crystal; symmetry; case; theory; remark; result
Ba₂ZrSnO₆; P4/mmm; +2% uniaxial strain along [110]; PBEsol; -; mean ε_trans -0.442 %
CrMnTe₂; P3̄m1; -; r2SCAN; doubtful: it relaxed to a cell whose proportions differ from the given one's by over 8%; "density of states N(E) averaged over approximately EF ± 0.2 eV 0.480 states/eV per atom; average electron speed at the Fermi level 4.274 10⁵ m/s; spin polarization ratio near the Fermi energy 60.32 %; largest local spin magnetic moment μ_spin 4.382 Bohr magnetons; relative total energy (Pmma phase taken as zero) 10.72 meV/atom"
TaWC2; P4/mmm; +2.4% biaxial strain in the (001) plane; PBE; doubtful; strain-induced change in total energy 30.34 meV/atom
MgBrI; P3m1; -0.8% uniaxial strain along [11-20]; GW (G₀W₀@PBE); -; calculated band gap 4.82 eV
Fe₂Ni; I4/mmm; at 1.5 GPa; PBE; -; "a 2.488 Å; c-axis length 11.08 Å; mass per unit volume 8.248 g/cm³; mean NN distance 2.488 Å; shortest Ni–neighbor distance in the first coordination shell 2.488 Å; longest Ni bond length in the first coordination shell 2.519 Å"
GeSnO₃; Pm3̄m; -; MACE-MPA-0 (machine-learned potential); -; formation energy -1.13 eV/atom
δ′-niobium nitride; -; -; PET-MAD-S 1.6 (machine-learned potential); -; softest optical mode frequency at q = 0 (negative if unstable) 174.8 1/cm
ilmenite-type lithium tantalate; R3̄; -; PBE; -; softest optical mode frequency at q = 0 (negative if unstable) 115.7 1/cm
Cs2SnBr3I3; R3m; +2% biaxial strain in the (11-20) plane; r2SCAN; -; electron band mass 0.35 m_0
BaSrZr2O6; Fm-3m; +2.25% shear strain between [110] and [001]; LDA; -; calculated band gap 3.07 eV
InGaSe₂; -; 2D slab, +1% biaxial strain in its plane; PBEsol; doubtful; ionisation energy 6.00 eV
Li₂NbBiO₆; R3; +3.6% biaxial strain in the (0001) plane; PBEsol; -; volume per atom 12.7 Å3/atom
GeSi₃C₄; P3m1; -0.75% biaxial strain in the (0001) plane; PET-MAD-S 1.6 (machine-learned potential); -; "strain-induced change in total energy 2.110 meV/atom; direction-averaged in-plane stress σip (positive for tension) -4.256 GPa"
KVS2; R3m; -; vdW-DF2; -; "density of states N(E) averaged over approximately EF ± 0.2 eV 1.038 states/eV per atom; average electron speed at the Fermi level 0.793 10⁵ m/s; spin polarization ratio near the Fermi energy 100 %; largest local spin magnetic moment μ_spin 2.024 Bohr magnetons"
MnFeCo₃Pt₃; R3̄m; -; WC; -; formation energy -0.08 eV/atom
hcp hafnium; -; -; PBEsol; -; "density of states N(E) averaged over approximately EF ± 0.2 eV 0.794 states/eV per atom; average electron speed at the Fermi level 3.542 10⁵ m/s; directionally averaged bare plasma frequency 4.255 eV; Drude plasma frequency for light polarized in the basal plane 4.172 eV; intraband plasma frequency ωp (E ∥ c) 4.418 eV; ρ0λ averaged over transport directions 13.59 10⁻¹⁶ Ω m²"